Calculated properties

LAK on r2SCAN geometries run on amorphous In-Ga-Zn oxide (In:Ga:Zn = 5:1:6), Ga atom (bonded to 4 O; 3.18 Å from the defect) at interstitial H (charge +1; as a hydroxyl; nearest metals Zn at 2.5 Å, In at 2.6 Å, In at 2.7 Å, In at 3.1 Å and Ga at 3.2 Å) (remark: such values missed their lab check; a learned potential made the glass) finished: quadrupole coupling C_Q of ⁷¹Ga = 15.3 MHz
r2SCAN ΔSCF on r2SCAN+rVV10 geometries run on clean NiAl(110) slab, C atom (bonded to 3 H and Si; one of 3 alike) of intact adsorbed SiMe3F, adsorption density 1.08 nm⁻² (remark: not checked against measurements; the hole is probably overscreened in this small cell) finished: core-level C 1s binding-energy shift (relative to C bonded to 3 H and Si in gaseous SiMe3F, after adding the adsorbate-free surface's work function) = -0.42 eV, final-state (screening) part of the C 1s shift (relative to C bonded to 3 H and Si in gaseous SiMe3F, after adding the adsorbate-free surface's work function) = -1.55 eV
PBEsol ΔSCF on r2SCAN+rVV10 geometries run on SiO2 (amorphous, 4.1 surface OH per nm²), C atom (in a molecule with no bond to the surface; bonded to H, 2 C and Hf; one of 5 alike) of intact adsorbed HfCp(NMe2)3, adsorption density 0.69 nm⁻² (remark: not checked against measurements; one small patch, and a learned potential made the glass; the surface is metastable, as it has a lower form; at best metastable, as a reacted form is lower) finished: core-level C 1s binding-energy shift (relative to C bonded to H, 2 C and Hf in gaseous HfCp(NMe2)3) = 0.60 eV
one-shot HSE06 on r2SCAN+rVV10 orbitals and geometries run on slab model of the orthorhombic Pca21 Hf0.5Zr0.5O2 (101) surface (free-standing, 12 cation layers), P ∥ c, alternating Hf/Zr planes, unpassivated (remark: not checked against measurements; it may have no barrier to the lower form; only metastable; the k-mesh can miss a band edge) finished: electron affinity (from the bulk band edge, polarization's positive face) = 0.01 eV, electron affinity (from the bulk band edge, polarization's negative face) = 3.37 eV